hexagonal strontium nickel aluminum germanide (Sr3NiAl3Ge2) [P-62m]; HSE06; density of states within about 0.4 eV of the Fermi level 0.367 states/eV per atom; shear modulus (Hill average) 37.63 GPa; Young's modulus (Hill average) 92.33 GPa; elastic constant C11 87.98 GPa; elastic constant C12 32.29 GPa; elastic constant C13 39.48 GPa
monoclinic mercury zinc telluride (Hg2ZnTe3) [Cc], (010) slab, 6.8 Å thick layer; r2SCAN+SOC (remark: doubtful: it includes the strain energy of another functional's geometry); surface energy 0.24 J/m²
cubic lanthanum rhodium silicide (LaRhSi) [P213], (001) slab, 6.3 Å thick layer; HSE12s+SOC (remark: doubtful: it includes the strain energy of another functional's geometry); surface energy 1.39 J/m²
tetragonal cesium copper fluoride (CsCuF3) [I4/mcm]; r²SCAN; computed band gap 0.00 eV